- bare Nb(110), ordered monolayer of the thiol C18H38S (R-SH → RS* + ½ H2, R = octadecyl), 4.34 molecules per nm², 1 per cell: r2SCAN+rVV10 on rev-vdW-DF2 geometries (remark: this kind of calculation missed its lab check; such changes were mostly too negative) coating-induced work function change -2.28 eV
- Ge(111):H (1 H per top Ge), etch step (*Ge)GeH2F → *GeH + GeHF(g) (GeHF leaving), 1.25 nm² supercell: transition-state theory on HSE06-D3(BJ)//r2SCAN+rVV10 with a ωB97M-V cluster correction (remark: r2SCAN+rVV10 missed its lab check on barriers) log10 of the barrier-crossing rate constant in s⁻¹ at 25 °C -16.1, log10 of the barrier-crossing rate constant in s⁻¹ at 250 °C -3.6, log10 of the barrier-crossing rate constant in s⁻¹ at 600 °C 3.1
- calcium-doped InP (F-43m) with a dopant concentration of 6.1×10²⁰ atoms/cm³ (3.12% of the indium replaced), ordered doping with neutral centers, lattice parameters constrained to undoped r2SCAN+rVV10 values, excluding spin-orbit coupling: HSE06 on r2SCAN geometries (remark: not checked against measurements) Fermi level position below the valence band maximum of the undoped host at the same hole concentration with a jellium background 0.185 eV
- Ta(CO)2* → Ta(CO)* + CO* on the N-terminated ε-TaN(10-11) surface: r2SCAN+rVV10//rev-vdW-DF2 (remark: this method puts whole depositions too far uphill) ΔE_rxn (species adsorbed separately) 0.85 eV
- a Si dangling bond (backed by two Si and one O) with added O near the interface of HfO2/SiO2 on Si(001), 0.5 Å into the Si from interface 4, the lower (001) face of Si against SiO2: HISS (remark: one site in one model; shallow levels aren't counted; a lower structure may be missing; the passivant also bonds to other atoms; includes a wider rearrangement of the stack) charge state stable for all Fermi levels in the Si band gap -1 e
- ZnF2(110) surface, reaction Zn(OH)* + F* → Zn vacancy + ZnF(OH)(g) at a top Zn atom (originally bonded to 5 F), surface unit cell of 1.65 nm²: ωB97M-V//r2SCAN+rVV10 (remark: not checked against measurements) energy cost of releasing the etch product from the surface into the gas phase 4.12 eV
- alpha-quartz GeO2 (space group P3121), (N(O)–N(O)) defect complex, charge +1, spin 1/2, about C1 symmetry, nucleus: Ge with 3 O at 1.72 to 1.74 Å and 1 N at 1.95 Å, 1.95 Å from the atom with the most spin: r2SCAN on HSE06 geometries (remark: the isotropic part lacks core polarization) isotropic ⁷³Ge hyperfine constant 10.4 MHz, b(⁷³Ge) (hyperfine tensor with A∥ = a + 2b) 0.51 MHz
- gaseous IrOCl3, name: trichlorooxoiridium: binary-encounter-Bethe (BEB) theory on G0W0 levels//ωB97X-D3(BJ) (remark: not checked against measurements) electron-impact TICS at 100 eV 16.4 Å², electron-impact TICS at 200 eV 13.1 Å², electron-impact TICS at 500 eV 7.72 Å², electron-impact TICS at 1000 eV 4.69 Å²
- Sc,W:ZrO2, orthorhombic Pbcn, 12.5% Sc + 6.25% W on cation sites, fully relaxed, single Zr26Sc4W2O64 SQS: r2SCAN+rVV10 effective number of nearest neighbors of O 2.8, mean bond length at O sites 2.067 Å
- amorphous In-Ga-Zn oxide (In:Ga:Zn = 5:1:6), In atom (with a share of the trapped electrons; neighbours O at 2.11, 2.14, 2.20 and 2.38 Å; nearest metal Ga at 2.75 Å; 5.27 Å from the defect) at interstitial H (charge -1; as a hydroxyl; nearest metals Zn at 2.4 Å, Zn at 2.4 Å, Zn at 2.4 Å, Ga at 2.6 Å and In at 2.7 Å): r2SCAN ΔSCF (remark: not checked against measurements; a learned potential made the glass; it may ionize in a larger cell; metals trap two of the electrons, and in HSE06 such forms are almost never as stable as charge +1; includes a lasting rearrangement of the glass; without the cell's charged background, about 0.2 eV higher per unit of positive charge) In 3d core-level binding energy shift relative to the In average in the defect-free film -0.52 eV
- the reaction CH3C(CH3)OH* → CH3C(CH2)OH* + H* on Pt(111): rev-vdW-DF2 (remark: not checked against measurements) ΔE_rxn (species adsorbed separately) -0.22 eV
- (110)-oriented molybdenum with 21.5 × 10¹⁴ hydrogen atoms/cm² added to its bare surface, recoil ejection of MoH from the surface, outward-normal kick to the whole MoH group incl. shared ligands, 10 Mo-Mo, 3 Mo-H and 1 H-Mo bonds to the surface, Mo 1.17 Å below the highest atom, 0.84 nm² cell, 0 K, single trajectory at 10.29 eV recoil: r2SCAN molecular dynamics trajectory angle to the surface normal upon detachment of the molybdenum 2 °, in-plane kinetic energy of Mo on leaving the surface 0.00 eV, slab kinetic energy at the moment of Mo escape 0.60 eV, maximum slab-atom displacement d_max as the Mo clears the surface 1.53 Å